First-principles data

With hybrid DFT (HSE06), we obtain for zinc on the hafnium site near the interface of a-HfO$_{2}$ on a-In$_{3}$GaZn$_{2}$O$_{8}$ (a-HfO$_{2}$ side, 5.4 Å from interface 1, site with 6 O nearest neighbors) (remark: one site in one model; a metastable level; this method missed its lab check) a (-1/-2) charge transition level above the VBM of amorphous In$_{3}$GaZn$_{2}$O$_{8}$ of 0.85 eV, a (-1/-2) charge transition level below the CBM of amorphous In$_{3}$GaZn$_{2}$O$_{8}$ of 1.42 eV, a (-1/-2) charge transition level above the VBM of amorphous HfO$_{2}$ of 1.31 eV and a (-1/-2) charge transition level below the CBM of amorphous HfO$_{2}$ of 4.24 eV.